With r²SCAN, we obtain for Hf2Ta2AlC3 (space group P6_3/mmc) a centre of gravity of the occupied C 2p states with respect to the Fermi energy of -3.87 eV.
Calculations on Sc4Ti2Sn3C3 (space group C2/c) with r²SCAN yield a centre of gravity of the occupied Sn 5p states with respect to the Fermi energy of -2.74 eV, an occupation n_2p per C atom of 3.4 and a centre of gravity of the occupied C 2p states with respect to the Fermi energy of -2.71 eV.
With r2SCAN+rVV10, we obtain for Y6Bi2TeSe3 (space group C2/m) a centre of gravity of the occupied Te 5s states with respect to the Fermi energy of -12.69 eV, an occupation n_5p per Te atom of 4.6, a centre of gravity of the occupied Te 5p states with respect to the Fermi energy of -4.30 eV, an occupation n_4p per Se atom of 4.6 and a centre of gravity of the occupied Se 4p states with respect to the Fermi energy of -5.24 eV.
Calculations on Ca3Ga2Sb4 (space group Pnnm) with r2SCAN+rVV10 yield a centre of gravity of the occupied Sb 5p states with respect to the Fermi energy of -2.45 eV.
Calculations on Y6SbAs2Se3 (space group C2/m) with r2SCAN+rVV10 yield a centre of gravity of the occupied As 4s states with respect to the Fermi energy of -11.52 eV, an occupation n_4p per As atom of 3.9, a centre of gravity of the occupied As 4p states with respect to the Fermi energy of -3.39 eV, an occupation n_4p per Se atom of 4.7 and a centre of gravity of the occupied Se 4p states with respect to the Fermi energy of -4.96 eV.
With r2SCAN+rVV10, we obtain for Hg3Tl6Se2S (space group C2/m) a centre of gravity of the occupied Se 4p states with respect to the Fermi energy of -2.72 eV, an occupation n_3p per S atom of 4.6 and a centre of gravity of the occupied S 3p states with respect to the Fermi energy of -2.97 eV.
With r2SCAN+rVV10, we obtain for La8As4PSe3 (space group R-3m) a centre of gravity of the occupied As 4p states with respect to the Fermi energy of -2.49 eV, an occupation n_3p per P atom of 3.8, a centre of gravity of the occupied P 3p states with respect to the Fermi energy of -2.54 eV, an occupation n_4p per Se atom of 4.5 and a centre of gravity of the occupied Se 4p states with respect to the Fermi energy of -4.17 eV.
With r2SCAN+rVV10, we obtain for La4Ni4Bi3Sb5 (space group P-4m2) a centre of gravity of the occupied Bi 6s states with respect to the Fermi energy of -10.80 eV, an occupation n_6p per Bi atom of 3.2, a centre of gravity of the occupied Bi 6p states with respect to the Fermi energy of -2.51 eV, an occupation n_5s per Sb atom of 1.6, a centre of gravity of the occupied Sb 5s states with respect to the Fermi energy of -9.67 eV and an occupation n_5p per Sb atom of 3.6.